OH-terminated amorphous SiO2 (4.1 OH nm⁻²), reaction O-[C3H9Si]* + AlEt3 → O-AlEt2* + [C3H9Si]Et (AlEt3 = triethylaluminium) at a full inhibitor layer of (dimethylamino)trimethylsilane (bound by SiMe3(NMe2) + H* → SiC3H9* + C2H7N; 2.8 per nm²), less one molecule per cell,, 1.45 nm² periodic slab, gas held at 10 Pa
functional: transition-state theory on r2SCAN+rVV10
remark: not checked against measurements; one patch of a glass that a learned potential made; the slab has a lower form; with estimated vibrations
log10(net TOF / s⁻¹) at 150 °C, without competing reactions: -17.0
log10(net TOF / s⁻¹) at 250 °C, without competing reactions: -14.2
log10(net TOF / s⁻¹) at 350 °C, without competing reactions: -12.3